First-principles data

| Formula | System | Functional | Remark | Shortest bond from adsorbate C to surface Rh [Å] | C-H bond length within the adsorbate [Å] | C-O bond length within the adsorbate [Å] | O-H bond length within the adsorbate [Å] |
|---|---|---|---|---|---|---|---|
| CH2OH adsorbed on O-precovered Rh(111) with 11.9 O atoms per nm² | 1.01 nm² surface supercell | rev-vdW-DF2 | the layer rearranges into a higher form than its reference, and a lower one may exist | 2.18 | 1.10 | 1.36 | 0.98 |